Simulation summary

[r2SCAN+D4] SbBO3 in P21, monoclinic: Sb s-orbital contribution to the top of the valence band = 19 %